Calculated properties

compound, space group, system, functional, remark, result
germanium (Ge), -, "tungsten substitutional, 1 in 54", DFT-PBEsol, "doubtful: a missing or small moment may come from starting with too little spin, or none", average DOS within approximately ±0.4 eV of the Fermi level 0.160 states/eV per atom
CaPd3Bi, "Imma, orthorhombic", -, DFT (r2SCAN), -, average DOS within approximately ±0.4 eV of the Fermi level 0.429 states/eV per atom
TaRu3B, Pm-3m, "neutral Ru-on-B antisite, 40-atom cell", hybrid DFT (HSE06), -, average DOS within approximately ±0.4 eV of the Fermi level 0.302 states/eV per atom
CaMgAg4, F-43m, "Cd substituting for Mg, 1 in 4", DFT (r2SCAN), -, average DOS within approximately ±0.4 eV of the Fermi level 0.449 states/eV per atom
HfPd6Zn5, "Cmmm, orthorhombic", "neutral palladium vacancy defect (next to 2 Hf, 4 Pd and 6 Zn), 36-atom cell", hybrid DFT (HSE06), -, average DOS within approximately ±0.4 eV of the Fermi level 0.260 states/eV per atom
SrScSb, I4/mmm, "Ti substituting for Sc, 1 in 10", GAM, -, average DOS within approximately ±0.4 eV of the Fermi level 1.152 states/eV per atom; net μ_spin per cell 0.011 μ_B; largest atomic spin magnetic moment 0.003 μ_B
AgCu2, "I4/mmm, tetragonal", "neutral silver vacancy defect, 27-atom cell", DFT-PBEsol, -, average DOS within approximately ±0.4 eV of the Fermi level 0.298 states/eV per atom
Mg5PbNb2Ir8, "P4/mmm, tetragonal", far pair, mBEEF, "doubtful: the average over energy may be far from the value at the Fermi level itself, and can even change the other way", average DOS within approximately ±0.4 eV of the Fermi level 0.386 states/eV per atom
CrRh4Ga3, "R-3m, rhombohedral", "neutral gallium vacancy defect (14-fold site), 32-atom cell", DFT (r2SCAN), -, average DOS within approximately ±0.4 eV of the Fermi level 0.459 states/eV per atom; spin polarization near E_F 54.30 %; net μ_spin per cell 12.18 μ_B; largest atomic spin magnetic moment 2.995 μ_B
HfTi4MoN6, C2/m, "neutral Hf-on-Ti antisite (site 2 of 2), 36-atom cell", DFT (r2SCAN), -, average DOS within approximately ±0.4 eV of the Fermi level 0.369 states/eV per atom
TaW2Mo2Si10, "I4/mmm, tetragonal", "antimony on the silicon site (next to 1 Mo, 5 Si and 4 W), 10% Sb", rev-vdW-DF2, -, average DOS within approximately ±0.4 eV of the Fermi level 0.270 states/eV per atom
WRuNi2, "P4/mmm, tetragonal", -, DFT-PBEsol, -, average DOS within approximately ±0.4 eV of the Fermi level 0.754 states/eV per atom
MnFeCo2Ni4, P-4m2, "Au substituting for Ni (next to 4 Co, 2 Fe, 2 Mn and 4 Ni), 1 in 16", DFT (r2SCAN), -, average DOS within approximately ±0.4 eV of the Fermi level 0.644 states/eV per atom; spin polarization near E_F -51.38 %; net μ_spin per cell 50.01 μ_B; largest atomic spin magnetic moment 3.607 μ_B
Ti2NbRu6Al3, "C2/m, monoclinic", -, DFT (r2SCAN), -, average DOS within approximately ±0.4 eV of the Fermi level 0.670 states/eV per atom
La2RuNi3, "R-3m, rhombohedral", -, r2SCAN+SOC, -, average DOS within approximately ±0.4 eV of the Fermi level 0.761 states/eV per atom
MgCu2, P63/mmc, -, GAM, -, average DOS within approximately ±0.4 eV of the Fermi level 0.359 states/eV per atom
Ca2Ag, I4/mmm, "Mg substituting for Ag, 1 in 9", r2SCAN+SOC, -, average DOS within approximately ±0.4 eV of the Fermi level 0.811 states/eV per atom
YPd6Cu6, "C2/m, monoclinic", "neutral boron at an interstitial site, 26-atom cell", r2SCAN+D3(BJ), -, average DOS within approximately ±0.4 eV of the Fermi level 0.323 states/eV per atom
YFe4As2, "P42/mnm, tetragonal", "silicon on the arsenic site, 1 in 8", SOGGA, -, average DOS within approximately ±0.4 eV of the Fermi level 0.965 states/eV per atom; spin polarization near E_F -36.33 %; largest atomic spin magnetic moment 2.288 μ_B
VW2MoSi8, "P4/mmm, tetragonal", "antimony on the silicon site (next to 5 Si, 4 V and 1 W), 1 in 32", DFT (r2SCAN), -, average DOS within approximately ±0.4 eV of the Fermi level 0.202 states/eV per atom
Cu2Si, "P-62m, hexagonal", "neutral copper-on-silicon antisite (site 1 of 2), 27-atom cell", HSE12s, -, average DOS within approximately ±0.4 eV of the Fermi level 0.204 states/eV per atom
CaNbRh, "P4/nmm, tetragonal", "zirconium on the calcium site, 1 in 8", SOGGA, -, average DOS within approximately ±0.4 eV of the Fermi level 0.757 states/eV per atom
rutile ruthenia, -, "strontium on the ruthenium site, 1 in 8", hybrid DFT (HSE06), -, average DOS within approximately ±0.4 eV of the Fermi level 0.324 states/eV per atom
PdTi2Ge2, "P4/mbm, tetragonal", -, MGGAC, -, average DOS within approximately ±0.4 eV of the Fermi level 0.624 states/eV per atom